Computed values

## Au₂PtMg₃Y₃ in P-62m
r²SCAN results
elastic constant (C11): 105 GPa
elastic constant (C12): 63.9 GPa
elastic constant (C13): 73.3 GPa
elastic constant (C33): 93.5 GPa
elastic constant (C44): 34.4 GPa

## ScNi8In3 in P3m1
r²SCAN results
site moments (Sc): -0.07 μB

## AlBa₃P₃ in Pnma
r²SCAN+rVV10 results
electron mass (along b): 0.22 m_e
electron mass (along a): 0.64 m_e
electron mass (along c): 0.84 m_e

## C12H16K2N12O16Zn in C2/m
r²SCAN+rVV10 results
field gradient Vzz (K): -1.31 ×10²¹ V/m²
field gradient's asymmetry (K): 0.43
quadrupole coupling size (K): 1.91 MHz
highest NQR line (K): 0.986 MHz
field gradient Vzz (Zn): 2.12 ×10²¹ V/m²
field gradient's asymmetry (Zn): 0.02

## In₂Ag₈Cu in C2/m
r²SCAN results
states at the Fermi level per eV per atom of its element (Cu 3d): 0.084
states at the Fermi level per eV per atom of its element (Ag 4d): 0.044
states at the Fermi level per eV per atom of its element (In 5s): 0.11
states at the Fermi level per eV per atom of its element (In 5p): 0.50

## C₁₃H₁₉AlCl₂N₂ in C2/c
HSE06 results
theoretical band gap: 4.7 eV

## C6H16Cl2N2Pd in Cc
r²SCAN+rVV10 results
bulk over shear modulus: 2.08
longitudinal sound speed: 3.43 km/s
transverse sound speed: 1.86 km/s
mean sound speed: 2.07 km/s
Debye temperature: 294 K
minimum lattice thermal conductivity: 0.90 W/(m K)

## AuFeLa₂N in P4/mmm
r²SCAN results
net magnetic moment: 0.0 μB per atom